Simulation summary

Si(100)-(2×1), with one H on each dimer atom, band of the bend of SiH bonded to three Si (mixed with the symmetric Si-C stretch of CH3 bonded to Si; 2 modes per cell) at the reacting site after the step Si-H* + SiMe3Cl → Si-SiMe3* + HCl, 1.2 nm² cell | rev-vdW-DF2 (remark: not checked against measurements; the product may have lower forms) | infrared intensity (per cell, field normal to the surface) 2.1 km/mol
hydroxylated (101) face of α-cristobalite SiO2 with 4.9 OH nm⁻² present as single silanols, band of the O-H stretch of weakly hydrogen-bonded OH bonded to Si (the higher in wavenumber of 2 such; 2 modes per cell) at the reacting site before the step O-H* + InMe3 → O-InMe2* + CH4, computational cell 1.6 nm² in area | PBEsol (remark: not checked against measurements; rough, from few k-points) | infrared intensity (per cell, summed over both in-plane directions) 790 km/mol
NH2/NH-terminated β-Si3N4(0001) (6.0 NH2 nm⁻², 6.0 NH nm⁻²), band of the symmetric Ru-C stretch of C bonded to O and Ru (one mode per cell) at the reacting site after the step Ru(chd)(CO)3 → Ru(chd)(CO)2* + CO (chd = 1,3-cyclohexadiene), computational cell 1.5 nm² in area | r²SCAN+rVV10 (remark: not checked against measurements; the product may have lower forms; less sure, as it couples to atoms that were held) | infrared intensity (per cell, field normal to the surface) 0.3 km/mol